Simulation summary

## I-Cu₂WSe₄
vdW-DF-cx results
crystallographic density D_x: 6.46 g cm⁻³
E_compound − E_competing phases: 49 meV atom⁻¹

## Pd2Pt3Ga (P63/mcm)
r²SCAN results
crystallographic density D_x: 16.09 g cm⁻³
E_compound − E_competing phases: 9 meV atom⁻¹
cohesive energy of the solid: 5.01 eV per atom
total DOS at the Fermi energy: 0.60 per eV per atom

## TbRhSb (Pnma)
r²SCAN results
crystallographic density D_x: 9.99 g cm⁻³
E_compound − E_competing phases: -54 meV atom⁻¹
total DOS at the Fermi energy: 0.47 per eV per atom

## AcPtInSn₂ (P4/nmm)
r²SCAN results
crystallographic density D_x: 9.63 g cm⁻³
E_compound − E_competing phases: 127 meV atom⁻¹
cohesive energy of the solid: 4.26 eV per atom
total DOS at the Fermi energy: 0.40 per eV per atom

## YTe₅ (Fmm2), no spin
r2SCAN+rVV10 results
crystallographic density D_x: 5.49 g cm⁻³
cohesive energy of the solid: 3.40 eV per atom
total DOS at the Fermi energy: 0.404 per eV per atom

## rhombohedral perovskite KNbO₃
r²SCAN results
crystallographic density D_x: 4.59 g cm⁻³
E_compound − E_competing phases: -65 meV atom⁻¹
cohesive energy of the solid: 5.94 eV per atom
measured: KNbO3 (orthorhombic, Amm2): density 4.617 g/cm³

## GaO(OH) (P2₁2₁2₁)
r²SCAN results
crystallographic density D_x: 5.45 g cm⁻³
E_compound − E_competing phases: 20 meV atom⁻¹
cohesive energy of the solid: 4.42 eV per atom
measured: GaO(OH) (orthorhombic, Pnma): density 5.23 g/cm³ (298 K)

## anatase-type SnO₂
r²SCAN results
crystallographic density D_x: 6.13 g cm⁻³
E_compound − E_competing phases: 86 meV atom⁻¹
cohesive energy of the solid: 4.76 eV per atom
measured: SnO2 (P42/mnm): cohesive energy 330 kcal/mol (atomization energy per formula unit); SnO2 (rutile, P42/mnm): density 6.994 g/cm³

## SbOCl (P4/nmm)
r2SCAN+rVV10 results
crystallographic density D_x: 5.42 g cm⁻³
E_compound − E_competing phases: 29 meV atom⁻¹
cohesive energy of the solid: 3.63 eV per atom
measured: SbOCl (P21/c): density 4.36 g/cm³ (single crystal, X-ray density from cell, X-ray diffraction)

## Pb5Zn2F14 (P-1)
r²SCAN results
crystallographic density D_x: 7.56 g cm⁻³
cohesive energy of the solid: 3.94 eV per atom

## LuRh6SiP3 (P-6m2)
r²SCAN results
crystallographic density D_x: 9.81 g cm⁻³
E_compound − E_competing phases: 10 meV atom⁻¹
cohesive energy of the solid: 5.72 eV per atom
total DOS at the Fermi energy: 0.46 per eV per atom

## CaSnSe₂ (R-3m)
r²SCAN results
crystallographic density D_x: 4.85 g cm⁻³
E_compound − E_competing phases: 70 meV atom⁻¹
cohesive energy of the solid: 3.92 eV per atom